Carbon on the nitrogen site paired with carbon on the nitrogen site in c-boron nitride (in its lowest form at each charge) was studied in HSE06 hybrid DFT (remark: a charge isn't stable at this strain; not checked against measurements), where its transition level above the valence band top at -2% biaxial strain in the (001) plane in the most favourable orientation (+1/0) equals -0.307 eV, its transition level above the valence band top at +2% biaxial strain in the (001) plane in the most favourable orientation (+1/0) equals -0.093 eV and its transition level above the valence band top at -1% strain under uniaxial stress along [110] in the most favourable orientation (+1/0) equals -0.098 eV.